formula, space group, method, remark, formation energy from the elements [eV/atom], experiment
Cd2In2O5 (cadmium indium oxide), P63/mmc, MACE-MPA-0 (machine-learned potential), -, -1.43, -
δ′-NbN, P63/mmc, PBE, -, -1.14, NbN (phase not stated): formation enthalpy -246.86 kJ/mol (298 K)
SnS2 (tin sulfide), Fd-3m, LDA, doubtful: it includes the strain energy of another functional's geometry, -0.52, "SnS2 (hexagonal, P-3m1): formation enthalpy -153.6 kJ/mol (298.15 K)"
In2HfGeO7, Cm, PBEsol, -, -2.17, -